First-principles data

Mn3Fe2OsPt4 in P4/mmm by DFT (PBE) → mass per unit volume 14.65 g/cm³, formation energy ΔE_cp relative to the most competing phases 39 meV/atom, cohesive energy 5.50 eV/atom, total density of states (TDOS) at E_F 0.38 per eV per atom
BiOCl in R-3m by r²SCAN+rVV10 → E_form -1.34 eV/atom [expt.: BiOCl (P4/nmm): formation enthalpy -87.7 kcal/mol (298 K)]